Computed values

Within BEEF-vdW, Hf2ZrTe4SSe (Cm) is found to have an energy of formation of -1.03 eV/atom.

LiCu6Ge (P-6m2) was studied in DFT-HSE06, where its density of states within about 0.2 eV of the Fermi level equals 0.211 states/eV per atom.

Fe6SnGe (P4/mmm) was studied in DFT-HSE06, where its density of states within about 0.2 eV of the Fermi level equals 0.308 states/eV per atom, its spin polarisation near the Fermi level equals -36.35 % and its largest spin moment on one atom equals 3.082 μB.

Hf3ScPd2Au6 (I4mm) was studied in DFT-r2SCAN, where its energy of formation equals -0.77 eV/atom.

Within GAM, GeSi7 (Pmm2) (+1% uniaxial strain along [001]) is found to have an energy relative to the unstrained cell of 0.689 meV/atom and a uniaxial stress, positive in tension of 1.341 GPa.

Within PBEsol+D3(BJ), BaSnSb2O8 (P-3m1) is found to have a shear modulus (Hill average) of 18.70 GPa, a Young's modulus (Hill average) of 51.15 GPa, an elastic constant C11 of 119.4 GPa, an elastic constant C12 of 75.03 GPa and an elastic constant C13 of 29.29 GPa.

Within DFT-PBEsol, Si4GeSn3 (Cmm2) (+4.5% biaxial strain in the (001) plane) (remark: without LO-TO splitting) is found to have a top optical phonon of 375 cm-1.

Ca2AlTaO6 (Fm-3m) was studied in GAM, where its hole mass (harmonic mean over directions) equals 1.202 m_e, its shear modulus (Hill average) equals 97.22 GPa, its Young's modulus (Hill average) equals 245.7 GPa, its elastic constant C11 equals 288.1 GPa and its elastic constant C12 equals 116.1 GPa.

Be2SiCN4 (I2_12_12_1) was studied in HSE06+BSE, where its refractive index at 589 nm with excitons equals 2.159.

KScMnCl6 (P312) was studied in DFT-HSE06, where its largest spin moment on one atom equals 4.627 μB.

Within DFT-HSE06, Ti5Cu (Cmmm) (on the lattice of V5Cu) (remark: without LO-TO splitting) is found to have a top optical phonon of 357 cm-1.

Ba2Al3Ge (P-6m2) was studied in optB86b-vdW, where its density of states within about 0.2 eV of the Fermi level equals 0.696 states/eV per atom.